Computed values

CaZn2Sb2 in P-3m1, (11-20) facet, 6.6-Å-thick slab by LDA -> E_vac − E_CBM 3.56 eV
corundum-type In2O3 in R-3c, (0001) facet, 7.4-Å-thick slab by PBE -> E_vac − E_CBM 5.01 eV [measured: In2O3 (Ia-3): electron affinity 4.5 eV]
orthorhombic MgGeN2 in Pna21, (100) surface, 13.9 Å film by LAK -> E_vac − E_CBM 3.31 eV
wurtzite MgSe in P63mc, (11-20) surface, 6.3 Å film by r2SCAN -> E_vac − E_CBM 2.93 eV
2H-WTe2 in P63/mmc, sheet, 3 layers by HSE06@PBE -> E_vac − E_CBM 3.42 eV
MgPbSSe in R3m, (11-20) surface, 8.1 Å film by HSE06 -> E_vac − E_CBM 3.04 eV
Sc2AlN3 in Cmc21, (100) surface, 5.3 Å film by PBE -> E_vac − E_CBM 1.35 eV
Sb2AsPO8, sheet by LDA (remark: doubtful) -> E_vac − E_CBM 3.18 eV
WMoS3Se in Cm, sheet, 1 layer by HSE06@PBE (remark: doubtful) -> E_vac − E_CBM 3.66 eV
Al4PBi2Sb in P3m1, (11-20) facet, 6.5-Å-thick slab by r2SCAN -> E_vac − E_CBM 4.42 eV
rhombohedral Bi2Se3 in R-3m, sheet, number of layers: 3 by r2SCAN+D4 -> E_vac − E_CBM 5.04 eV
ferroelectric LiTaO3 in R3c, (11-20) surface, 5.1 Å film by HSE06@PBE -> E_vac − E_CBM 1.84 eV